First-principles data

- interfacial diffusion of Cr at the Cu(111)/β-Si3N4(0001) coincidence interface, matched at 9:1 surface cells, rotated by 0°, Si3N4 strained by -0.3% and -0.3%: RPBE (remark: the same calculation in r2SCAN missed its lab check; an idealized interface) vacancy-mediated migration barrier of substitutional Cr on Cu sites along [-101], as an Cr–vacancy pair 1.02 eV, vacancy-mediated migration barrier of substitutional Cr on Cu sites along [1-21], as an Cr–vacancy pair 1.02 eV, Cr interstitial/interstitialcy migration energy, [-101] direction 1.47 eV, Cr interstitial/interstitialcy migration energy, [1-21] direction 1.47 eV